Computed values

When the reaction H(surface) + HF(g) → F(surface) + H2(g) on Si(100)-(2×1):H (one H on each dimer atom) with 6.8 H per nm² replaced by F (1.18 nm² cell) is calculated with RPBE//r2SCAN+rVV10 (remark: r2SCAN+rVV10 missed its lab check on metals), the mean reaction energy between zero coverage and this coverage is -0.80 eV and the avg. reaction energy, initial coverage 5.1 nm⁻², final coverage as stated is -0.76 eV.